With MACE-MPA-0 (machine-learned potential), we obtain for RbCu4P3 [R-3m] a volume of 19 Å³ per atom.
Calculations on In2S3Sb2Te3 [R-3m, no. 166] (with the lattice vectors of Bi2Sb2S3Te3) with HSE06+D3(BJ) (remark: doubtful) yield a density of states within about 0.2 eV of the Fermi level of 0.202 states/eV per atom.
Calculations on Y2Sc2AlN5 [Immm] with DFT-PBEsol (remark: doubtful: the gap is so narrow that the bands may be inverted) yield an electron effective mass of 0.26 electron masses.
With DFT-PBEsol, we obtain for AsTeY [P4/nmm, no. 129] (with the lattice vectors of ScAsTe) a density of states within about 0.2 eV of the Fermi level of 0.320 states/eV per atom.